Within HSE06, an O vacancy with added N near the interface of amorphous La2O3 on amorphous SiO2 (0.5 Å into the amorphous La2O3 from interface 1) (remark: one site in one model; includes a wider rearrangement of the stack; this method missed its lab check) is found to have a transition level above valence band of amorphous La2O3 (+2/+1) of 1.74 eV.